First-principles data

1. YInTe2 (R-3m): HSEsol E<sub>form</sub> -1.13 eV per atom
2. hexagonal delafossite CuScO<sub>2</sub>: r²SCAN E<sub>form</sub> -2.60 eV per atom